Calculated properties

ordered Nb₂W₂.₅Mo₀.₅ (space group P4/mmm) / HLE17 / mean density of states in a window of roughly ±0.4 eV centred on EF: 0.610 states/eV per atom
Mg₆GeO₈ (space group Fm3̄m) / rigid-ion Morse (force field) / bulk modulus B0: 147 GPa
Hf₄AlC₂Sb (space group P6̄m2), tin substitutional on antimony, on 1 of 4 sublattice sites / r2SCAN / mean density of states in a window of roughly ±0.4 eV centred on EF: 0.336 states/eV per atom
Mg2CdS2Se (space group Cmc21), Be substituting for Mg, 1 in 12 / HSE06 / cell parameter a: 12.34 Å / lattice parameter b: 7.080 Å / c-axis length: 6.619 Å / mean distance between the dopant and its 4 nearest neighbours: 2.206 Å / volume change per atom: -2.415 %
HgBiAs (space group R3m), (11-20) surface, 10.0 Å film / HSE12s+SOC (remark: doubtful: this k-mesh is coarse for a metal) / ionization potential: 4.3 eV
TiSiO₄ (space group P6₃mc) / rigid-ion Morse (force field) / atomic volume: 20 Å³/atom
Ag₃CuAl₂ (110) surface (space group P4mm), film thickness 10.7 Å / r2SCAN / E_vac − EF: 4.5 eV
NaCl-type AmP (110) surface, film thickness 6.0 Å / PBEsol / mean distance to the closest neighbouring atom: 2.748 Å / slab thickness between the outermost nuclei: 3.831 Å / minimum nearest-neighbour distance: 2.734 Å
Cs5CuO2Te (space group P4/mmm) / DD-r²SCANH / calculated largest energy gap near the Fermi level: 3.097 eV / calculated ε(lowest unoccupied) − ε(highest occupied): 3.097 eV
Ba₂CaCdTi₂Se₈ (space group Pm) / LDA (remark: doubtful: it includes the strain energy of another functional's geometry) / formation energy referenced to the P21/m phases of BaCdTiSe₄ and BaCaTiSe₄: 18.22 meV/atom
RbCaSb, (100) thin film, thickness ≈ 11 Å, Sr substituted for the outermost Ca / PBEsol / E_vac − E_CBM: 2.1 eV
MgMoN₂ (space group P6₃/mmc), manganese substitutional on magnesium, x_Mn = 5.56% / B3LYP / calculated largest energy gap near the Fermi level: 1.618 eV / calculated ε(lowest unoccupied) − ε(highest occupied): 1.618 eV / net μ_spin per cell: 5 μ_B / largest on-site spin moment: 4.224 μ_B
LaYAgAl (space group F4̄3m) / HSE06 / mean density of states in a window of roughly ±0.4 eV centred on EF: 0.602 states/eV per atom
Ni₂AgAl₃ (110) surface (space group P4/mmm), film thickness 6.1 Å / r2SCAN / E_vac − EF: 4.7 eV
LiSrSb (space group P4/nmm) / HSE12 / elastic stiffness coefficient c44: 28.16 GPa / polycrystalline Poisson's ratio ν (Hill average): 0.207 / polycrystalline longitudinal sound velocity: 4.040 km s⁻¹ / polycrystalline shear wave velocity: 2.455 km s⁻¹ / Debye temperature derived from elastic moduli: 267.0 K
Ag₂Bi₂ZrO₄Se₂ (space group I4/mmm) / r2SCAN / atomic volume: 17 Å³/atom
ordered InP₀.₆Sb₀.₄ (100) surface (space group C2), film thickness 4.8 Å / HSE06 / E_vac − EF: 4.2 eV
Ir₂Zn₂B (space group P4/mbm) / MS-PBEl (remark: doubtful: it includes the strain energy of another functional's geometry) / ΔEf: -0.2 eV atom⁻¹
Ba₂Au₂Al₆Si₃ (space group I4mm), mercury substitutional on aluminum (next to 1 Al and 4 Au), on 1 of 12 sublattice sites / r²SCAN+SOC (remark: doubtful: it includes the strain energy of another functional's geometry) / energy of substitution: 0.8 eV
wurtzite CdS (space group P6₃mc), nickel substitutional on cadmium, on 1 of 18 sublattice sites / r²SCAN+rVV10 / net μ_spin per cell: 2 μ_B / largest on-site spin moment: 1.416 μ_B
ordered ZrTa₀.₂₅Nb₀.₇₅N₂ (space group Amm2), neutral nitrogen monovacancy (next to 1 Nb, 1 Ta and 4 Zr), 32-atom cell, μi = μi(pure element) / optPBE-vdW (remark: doubtful: it includes the strain energy of another functional's geometry) / E_form: 3.2 eV
NbIn (space group I4/mmm), gallium substitutional on indium, on 1 of 12 sublattice sites / PBEsol / mean density of states in a window of roughly ±0.4 eV centred on EF: 0.615 states/eV per atom
ordered AlAs₀.₅Sb₀.₅ (space group R3̄m) / PET-OMat-S (machine-learned potential) / bulk modulus B0: 65 GPa
TiV2C2 (space group Immm) / PBEsol / bulk modulus B0: 217 GPa